Task: estimate the r²SCAN result for PrFe$_{2}$Si$_{2}$ [I4/mmm].
Answer: average Bader volume of Pr 19.0 Å3, average Bader volume of Fe 13.7 Å3 and average Bader volume of Si 18.7 Å3

Task: estimate the r²SCAN result for hexagonal nickel antimonide.
Answer: average Bader volume of Ni 12.8 Å3 and average Bader volume of Sb 21.5 Å3

Q: What does r²SCAN give for Hf$_{2}$MoAl [P4/mmm]?
A: The average Bader volume of Hf is 16.0 Å3, the average Bader volume of Mo is 22.1 Å3 and the average Bader volume of Al is 20.3 Å3.

Task: estimate the r²SCAN result for CuAg2Zn9 [P-1].
Answer: average Bader volume of Cu 13.5 Å3, average Bader volume of Ag 18.5 Å3 and average Bader volume of Zn 14.2 Å3

Q: What does r²SCAN give for Ba2ZnB6O12 [P-1]?
A: The average Bader volume of Ba is 24.6 Å3, the average Bader volume of Zn is 11.1 Å3, the average Bader volume of B is 1.5 Å3 and the average Bader volume of O is 15.8 Å3.

Task: estimate the r²SCAN result for Y$_{5}$Zn$_{2}$Ga [I4/mcm].
Answer: average Bader volume of Y 20.5 Å3, average Bader volume of Zn 30.8 Å3 and average Bader volume of Ga 41.1 Å3

Q: What does r²SCAN give for Ca$_{6}$Pd$_{2}$Bi [Immm]?
A: The average Bader volume of Ca is 18.2 Å3, the average Bader volume of Pd is 41.4 Å3 and the average Bader volume of Bi is 60.7 Å3.

Q: What does r2SCAN+rVV10 give for Na$_{2}$CdUSe$_{4}$ [P2/m]?
A: The average Bader volume of Na is 9.5 Å3, the average Bader volume of Cd is 18.1 Å3, the average Bader volume of U is 20.6 Å3 and the average Bader volume of Se is 35.4 Å3.

Task: estimate the r²SCAN result for PdAu$_{14}$As [Amm2].
Answer: average Bader volume of Pd 15.8 Å3, average Bader volume of Au 17.6 Å3 and average Bader volume of As 16.5 Å3

Q: What does r²SCAN give for Ca$_{2}$H$_{2}$(CN$_{2}$) [P$\bar{3}$m1]?
A: The average Bader volume of Ca is 13.1 Å3, the average Bader volume of C is 7.7 Å3, the average Bader volume of N is 19.3 Å3 and the average Bader volume of H is 12.5 Å3.

Task: estimate the r²SCAN result for Ba5Zr2N6 [C2/c].
Answer: average Bader volume of Ba 29.1 Å3, average Bader volume of Zr 13.7 Å3 and average Bader volume of N 22.4 Å3

Task: estimate the r²SCAN result for La2Ag3Sn2 [C2/m].
Answer: average Bader volume of La 24.4 Å3, average Bader volume of Ag 23.2 Å3 and average Bader volume of Sn 29.7 Å3

Task: estimate the r²SCAN result for SrF$_{3}$ [Cmcm].
Answer: average Bader volume of Sr 15.9 Å3 and average Bader volume of F 13.8 Å3

Task: estimate the r²SCAN result for La$_{5}$Ag$_{2}$Ga$_{2}$ [Cmce].
Answer: average Bader volume of La 26.9 Å3, average Bader volume of Ag 35.5 Å3 and average Bader volume of Ga 30.9 Å3

Q: What does r2SCAN+rVV10 give for AlGePo [R$\bar{3}$m]?
A: The average Bader volume of Al is 10.6 Å3, the average Bader volume of Ge is 28.8 Å3 and the average Bader volume of Po is 49.4 Å3.

Q: What does r²SCAN give for Ni$_{5}$RuRh$_{6}$ [Cmmm]?
A: The average Bader volume of Ni is 10.4 Å3, the average Bader volume of Ru is 13.4 Å3 and the average Bader volume of Rh is 14.3 Å3.